Crystal  Symmetry  Functional  Remark  Energy relative to the composition-weighted average of CuHg2AlTe4 and CuHg2AlSe4 in their Pmn21 forms [meV per atom]
Al2Hg4Cu2Te3Se5  Pm, monoclinic  HSE06  doubtful: it includes the strain energy of another functional's geometry  20.88